When Sb3SeS2 (space group P1) is calculated with rev-vdW-DF2, the volume is 27.3 A^3/atom.

We ran PET-OMat-S (machine-learned potential) on B2NP (space group P-4m2) and found that its volume is 8.6 A^3/atom.

We ran DFT (PBEsol) on MgMoSe4 (space group P2/c) and found that its volume is 22.8 A^3/atom.

When Y5HfP6 (space group C2/m) is calculated with DFT (r2SCAN), the volume is 21.9 A^3/atom.

When Pd4Ag2Hg (space group Immm) is calculated with DFT (PBEsol), the volume is 15.8 A^3/atom.

We ran DFT (r2SCAN) on Rb5CuBiSb (space group R3m) and found that its volume is 41.0 A^3/atom.

When Ni2Sn3 (space group R-3c) is calculated with DFT (PBEsol), the volume is 19.2 A^3/atom.

When TaTi4C5 (space group I4/m) is calculated with DFT (PBEsol), the volume is 10.1 A^3/atom.